- initially bare Ge(100), with buckled dimers (p(2×2)), then modified (added O: 1.6 per nm²), recoil ejection of O from the surface, kick along the outward normal to the O atom, which has 2 O-Ge bonds to the surface and lies 0.10 Å below the highest atom, 1.28 nm² cell at 0 K: r2SCAN average O-Ge bond length to the surface before the kick 1.82 Å, Bader effective charge of the struck oxygen atom before momentum transfer -1.15 e